When the gas-phase dissociative ionization e⁻ + SiH2(iBu) → SiH(iBu) + H⁺ + 2 e⁻ is calculated with r2SCAN-D4//ωB97X-D3(BJ) (remark: not checked against measurements), the thermodynamic energy threshold E_thr at 0 K is 16.72 eV.
We ran r2SCAN-D4//ωB97X-D3(BJ) on the gas-phase ion-pair formation e⁻ + SiH3(NHMe) → SiH3⁻ + NHMe⁺ (rearranged) + e⁻ (remark: not checked against measurements) and found that its thermodynamic energy threshold E_thr at 0 K is 8.65 eV.
When the dipolar dissociation (DD) channel e⁻ + BH(NH3) → H⁻ + [B(NH3)]⁺ + e⁻ (gas phase) is calculated with ωB97M-V//ωB97X-D3(BJ) (remark: not checked against measurements; a ground state's spin is unsure), the thermodynamic energy threshold E_thr at 0 K is 8.68 eV.
When the Rh(PF3)⁻ + CO channel of dissociative attachment to Rh(CO)(PF3) in the gas phase is calculated with CCSD(T)//ωB97X-D3(BJ) (remark: not checked against measurements; some of this molecule's thresholds have a large triples correction), the thermodynamic energy threshold E_thr at 0 K is -0.08 eV.
We ran r2SCAN-D4//ωB97X-D3(BJ) on the gas-phase reaction e + SOCl2 → SCl2 + O⁺ + 2e (remark: not checked against measurements) and found that its thermodynamic energy threshold E_thr at 0 K is 18.37 eV.
When the gas-phase dissociative ionization e⁻ + CClI2 → CI2⁺ + Cl + 2 e⁻ is calculated with B2GP-PLYP-D3(BJ)//ωB97X-D3(BJ) (remark: not checked against measurements), the thermodynamic energy threshold E_thr at 0 K is 11.12 eV.
We ran r2SCAN-D4//ωB97X-D3(BJ) on the gas-phase dissociative ionization e⁻ + As(OMe)3 → As(OMe)2 + OCH3⁺ (rearranged) + 2 e⁻ (remark: not checked against measurements) and found that its thermodynamic energy threshold E_thr at 0 K is 10.54 eV.
When the gas-phase dissociative ionization e⁻ + Zr(vinyl)Cl3 → Zr(vinyl)Cl2 + Cl⁺ + 2 e⁻ is calculated with PBE0-D3(BJ)//ωB97X-D3(BJ) (remark: not checked against measurements), the thermodynamic energy threshold E_thr at 0 K is 17.84 eV.
When the gas-phase dissociative ionization e⁻ + FeCpH(CO) → FeCpH + CO⁺ + 2 e⁻ is calculated with B2GP-PLYP-D3(BJ)//ωB97X-D3(BJ) (remark: not checked against measurements), the thermodynamic energy threshold E_thr at 0 K is 15.09 eV.
We ran PBE0-D3(BJ)//ωB97X-D3(BJ) on the gas-phase dissociative ionization e⁻ + HfEtCl → HfCl⁺ + C2H5 + 2 e⁻ (remark: not checked against measurements; the spin-orbit correction may lower a closed shell slightly too much) and found that its thermodynamic energy threshold E_thr at 0 K is 9.77 eV.
When the gas-phase reaction e + RuH2Cl → RuH2 + Cl⁺ + 2e is calculated with r2SCAN-D4//ωB97X-D3(BJ) (remark: not checked against measurements; a species has a lower, rearranged form), the thermodynamic energy threshold E_thr at 0 K is 16.59 eV.
When gas-phase negative ion formation via e⁻ + CH2SiH3 → SiH2CH2⁻ + H (parent molecule: silylmethyl radical) is calculated with B2GP-PLYP-D3(BJ)//ωB97X-D3(BJ) (remark: not checked against measurements), the thermodynamic energy threshold E_thr at 0 K is 2.30 eV.